Compound & Symmetry & Case & Theory & Result \\
\hline
MoW$_{5}$Ir$_{4}$Ni$_{2}$ & No. 8 & -2.4% biaxial strain in the (001) plane & r2SCAN & longest Ni–neighbour distance in the first coordination sphere 2.824 angstrom; strain perpendicular to the (001) plane 2.623 % \\
IrNiCu2 & C2/m & -2% biaxial strain in the (100) plane & r2SCAN & longest Ni–neighbour distance in the first coordination sphere 2.621 angstrom; strain perpendicular to the (100) plane 1.502 % \\
W$_{2}$Ru$_{5}$Ni & No. 38 & +1% biaxial strain in the (001) plane & r2SCAN & longest Ni–neighbour distance in the first coordination sphere 2.748 angstrom; strain perpendicular to the (001) plane -0.753 % \\
NiVO$_{4}$ & No. 13 & -2.25% uniaxial strain along [010] & r2SCAN & longest Ni–neighbour distance in the first coordination sphere 1.970 angstrom; average transverse strain 0.752 % \\
PtCo$_{2}$PdNi$_{4}$ & No. 47 & +1% uniaxial strain along [100] & PBEsol & longest Ni–neighbour distance in the first coordination sphere 2.551 angstrom; average transverse strain -0.371 % \\
NiWO$_{4}$ & No. 13 & at 4 GPa & r2SCAN & longest Ni–neighbour distance in the first coordination sphere 2.043 angstrom; change in cell volume -2.152 % \\
NiAl$_{2}$ & No. 12 & -0.75% biaxial strain in the (100) plane & r2SCAN & longest Ni–neighbour distance in the first coordination sphere 2.919 angstrom; strain perpendicular to the (100) plane 0.482 % \\
α-NiMoO$_{4}$ & - & +0.8% biaxial strain in the (001) plane & HSE06 & longest Ni–neighbour distance in the first coordination sphere 2.123 angstrom; strain perpendicular to the (001) plane -0.662 % \\